Crystal, Symmetry, Theory, Result
BaNiP, No. 14, DFT-r2SCAN, mean atoms-in-molecules (AIM) basin volume for Ba 26.9 Å3; mean atoms-in-molecules (AIM) basin volume for Ni 15.8 Å3; mean atoms-in-molecules (AIM) basin volume for P 24.8 Å3
K2PbCu(NO2)6, Fmmm, r2SCAN+U, mean atoms-in-molecules (AIM) basin volume for K 21.4 Å3; mean atoms-in-molecules (AIM) basin volume for Pb 19.8 Å3; mean atoms-in-molecules (AIM) basin volume for Cu 9.8 Å3; mean atoms-in-molecules (AIM) basin volume for N 8.2 Å3; mean atoms-in-molecules (AIM) basin volume for O 15.1 Å3
K3IBrCl, No. 11, r2SCAN+rVV10, mean atoms-in-molecules (AIM) basin volume for K 22.3 Å3; mean atoms-in-molecules (AIM) basin volume for I 62.0 Å3; mean atoms-in-molecules (AIM) basin volume for Br 49.1 Å3; mean atoms-in-molecules (AIM) basin volume for Cl 40.1 Å3
C17H12Cl4N2O4, No. 2, r2SCAN+rVV10, mean atoms-in-molecules (AIM) basin volume for C 9.9 Å3; mean atoms-in-molecules (AIM) basin volume for H 5.1 Å3; mean atoms-in-molecules (AIM) basin volume for O 17.2 Å3; mean atoms-in-molecules (AIM) basin volume for N 13.1 Å3; mean atoms-in-molecules (AIM) basin volume for Cl 29.5 Å3
Zr6GaC4, Cmcm, DFT-r2SCAN, mean atoms-in-molecules (AIM) basin volume for Zr 13.6 Å3; mean atoms-in-molecules (AIM) basin volume for Ga 25.4 Å3; mean atoms-in-molecules (AIM) basin volume for C 15.1 Å3
Y6MgAl3, No. 11, DFT-r2SCAN, mean atoms-in-molecules (AIM) basin volume for Y 21.0 Å3; mean atoms-in-molecules (AIM) basin volume for Mg 28.9 Å3; mean atoms-in-molecules (AIM) basin volume for Al 35.3 Å3
CuNi2Ti3(PO4)6, No. 1, r2SCAN+U, mean atoms-in-molecules (AIM) basin volume for Cu 8.6 Å3; mean atoms-in-molecules (AIM) basin volume for Ni 10.3 Å3; mean atoms-in-molecules (AIM) basin volume for Ti 6.8 Å3; mean atoms-in-molecules (AIM) basin volume for P 2.8 Å3; mean atoms-in-molecules (AIM) basin volume for O 14.9 Å3
BaPdCuGa2, No. 129, DFT-r2SCAN, mean atoms-in-molecules (AIM) basin volume for Ba 25.9 Å3; mean atoms-in-molecules (AIM) basin volume for Pd 21.7 Å3; mean atoms-in-molecules (AIM) basin volume for Cu 19.6 Å3; mean atoms-in-molecules (AIM) basin volume for Ga 19.3 Å3
GeSb3Te6, P21/m, r2SCAN+rVV10, mean atoms-in-molecules (AIM) basin volume for Ge 22.6 Å3; mean atoms-in-molecules (AIM) basin volume for Sb 25.6 Å3; mean atoms-in-molecules (AIM) basin volume for Te 38.0 Å3
beta-Pb3V2O8, -, DFT-r2SCAN, mean atoms-in-molecules (AIM) basin volume for Pb 21.8 Å3; mean atoms-in-molecules (AIM) basin volume for V 7.5 Å3; mean atoms-in-molecules (AIM) basin volume for O 15.2 Å3
Na4Ru(NO2)6·H2O, No. 15, DFT-r2SCAN, mean atoms-in-molecules (AIM) basin volume for Na 8.7 Å3; mean atoms-in-molecules (AIM) basin volume for Ru 12.7 Å3; mean atoms-in-molecules (AIM) basin volume for N 7.4 Å3; mean atoms-in-molecules (AIM) basin volume for H 1.8 Å3; mean atoms-in-molecules (AIM) basin volume for O 16.0 Å3
MnRh3, No. 65, DFT-r2SCAN, mean atoms-in-molecules (AIM) basin volume for Mn 10.2 Å3; mean atoms-in-molecules (AIM) basin volume for Rh 14.9 Å3